* AlN(10-10), with one F on each top Al and one H on each top N, after replacing 6.5 N per nm² by 3 F each, 0.93 nm² cell: r2SCAN+rVV10 (remark: a rebuilt layer, which a real surface needn't reach; from a provisional projection) mean ICOHP for F-Al pairs where the added F binds to 2 Al -4.97 eV, mean F-Al bond order (ICOBI) for added F bonded to 2 Al 0.37
* OH-terminated a-Al₂O₃ with 0.9 HF/nm² adsorbed (rearranged structure), 1.11 nm² cell: r2SCAN+rVV10 (remark: a rebuilt layer, which a real surface needn't reach; from a provisional projection; one patch of a glass that a learned potential made) mean ICOHP for F-Al pairs where the added F binds to 1 Al -7.59 eV, mean F-Al bond order (ICOBI) for added F bonded to 1 Al 0.63